Nb₆MoCr [No. 139] by r2SCAN -> nearest neighbours (Nb–Cr) 2.77 Å, nearest neighbours (Nb–Mo) 2.77 Å, nearest neighbours (Nb–Nb) 2.83 Å
Pb₄Zr₃TiO₁₂ [No. 6] by r2SCAN -> nearest neighbours (Ti–O) 1.79 Å, nearest neighbours (Zr–O) 2.01 Å, nearest neighbours (Pb–O) 2.38 Å
MgInNpBr6 [P-31c] by r2SCAN+U -> nearest neighbours (Mg–Br) 2.69 Å, nearest neighbours (Np–Br) 2.92 Å, nearest neighbours (In–Br) 3.31 Å
ScTi₃Ru₄ [No. 47] by r2SCAN -> nearest neighbours (Ti–Ru) 2.60 Å, nearest neighbours (Sc–Ru) 2.69 Å
K2HfSnTe4 [P2/m] by r2SCAN+rVV10 -> nearest neighbours (Hf–Te) 2.88 Å, nearest neighbours (Sn–Te) 3.11 Å, nearest neighbours (K–Te) 3.39 Å
ScCo₂C [No. 180] by r2SCAN -> nearest neighbours (Co–C) 1.86 Å, nearest neighbours (Sc–C) 2.63 Å
TlBiMg₂O₆ [No. 146] by r2SCAN -> nearest neighbours (Mg–O) 2.05 Å, nearest neighbours (Bi–O) 2.09 Å, nearest neighbours (Tl–O) 2.18 Å
LiGdCu2As2 [P-3m1] by r2SCAN -> nearest neighbours (Cu–As) 2.43 Å, nearest neighbours (Li–Cu) 2.62 Å, nearest neighbours (Gd–As) 2.97 Å
Fr₄As₂O₅ [No. 8] by r2SCAN+rVV10 -> nearest neighbours (As–O) 1.73 Å, nearest neighbours (Fr–O) 2.97 Å
AgPtPS₂ [No. 36] by r2SCAN -> nearest neighbours (P–S) 2.10 Å, nearest neighbours (Pt–P) 2.38 Å, nearest neighbours (Ag–S) 2.43 Å
Ti₃CuC [No. 63] by r2SCAN -> nearest neighbours (Ti–C) 2.10 Å, nearest neighbours (Ti–Cu) 2.59 Å
Pd₂NiGa [No. 225] by r2SCAN -> nearest neighbours (Pd–Ga) 2.60 Å, nearest neighbours (Pd–Ni) 2.60 Å
CrRu3P2 [Pmc21] by r2SCAN -> nearest neighbours (Ru–P) 2.25 Å, nearest neighbours (Cr–P) 2.47 Å
Ca₆RhAg₅ [No. 65] by r2SCAN -> nearest neighbours (Ca–Rh) 3.02 Å, nearest neighbours (Ca–Ag) 3.09 Å
Sr₂Ca₂In₂N [No. 141] by r2SCAN -> nearest neighbours (Ca–N) 2.34 Å, nearest neighbours (Sr–N) 2.60 Å, nearest neighbours (In–In) 3.21 Å
Na₃YBi₂Te₆ [No. 12] by r2SCAN+rVV10 -> nearest neighbours (Y–Te) 3.10 Å, nearest neighbours (Bi–Te) 3.13 Å, nearest neighbours (Na–Te) 3.20 Å
Ta₆PtIn [No. 200] by r2SCAN -> nearest neighbours (Ta–Ta) 2.57 Å, nearest neighbours (Ta–Pt) 2.91 Å, nearest neighbours (Ta–In) 2.93 Å
CuCr4TiSe8 [F-43m] by r2SCAN -> nearest neighbours (Cu–Se) 2.43 Å, nearest neighbours (Ti–Se) 2.45 Å, nearest neighbours (Cr–Se) 2.52 Å
Pd₈Pt₂Te [No. 12] by r2SCAN -> nearest neighbours (Pd–Pd) 2.74 Å, nearest neighbours (Pd–Pt) 2.75 Å, nearest neighbours (Pd–Te) 2.79 Å
Am₃NbO₆ [No. 14] by r2SCAN -> nearest neighbours (Nb–O) 2.01 Å, nearest neighbours (Am–O) 2.35 Å
Bi₂InNbO₇ [No. 74] by r2SCAN -> nearest neighbours (Nb–O) 1.96 Å, nearest neighbours (In–O) 2.15 Å, nearest neighbours (Bi–O) 2.27 Å
TlGeIBr2 [Cm] by r2SCAN+rVV10 -> nearest neighbours (Ge–Br) 2.55 Å, nearest neighbours (Ge–I) 2.77 Å, nearest neighbours (Tl–Br) 3.35 Å
Li₄PmTm₃Se₈ [No. 166] by r2SCAN -> nearest neighbours (Li–Se) 2.78 Å, nearest neighbours (Tm–Se) 2.82 Å, nearest neighbours (Pm–Se) 2.90 Å
A15 V₃Ga [No. 223] by r2SCAN -> nearest neighbours (V–V) 2.41 Å, nearest neighbours (V–Ga) 2.69 Å